Task: estimate the r2SCAN result for a neutral Te-on-Ti antisite in a sheet of GeTiTe3 (30-atom cell, from the pure elements) (remark: doubtful: the cells may be in different spin or electronic states, so their differences needn't come from the stated change).
Answer: E$_f$ 2.18 eV